Computed values

monoclinic La$_4$Bi$_2$TeSe in No. 10 by r2SCAN+rVV10 → volume 33.6 Å³/atom